Q: What does DFT (LDA) give for beta-trisilicon tetranitride (0001) (5.9 Å thick layer)?
A: The E_vac − E_CBM is 4.12 eV.
Experimentally, Si3N4 (amorphous) has an electron affinity of 2.1 eV.

Q: What does DFT-r2SCAN give for PbCl2-type barium dibromide (001) (14.8 Å thick layer)?
A: The E_vac − E_CBM is 1.58 eV.

Task: estimate the DFT (LDA) result for the (11-20) surface of GaAl3Sb4 (R3m) (11.0 Å film).
Answer: E_vac − E_CBM 4.24 eV

Q: What does HSE03 give for wurtzite aluminium arsenide (10-10) (6.9 Å thick layer)?
A: The E_vac − E_CBM is 3.67 eV.
Experimentally, AlAs (F-43m) has an electron affinity of 3.5 eV (300 K).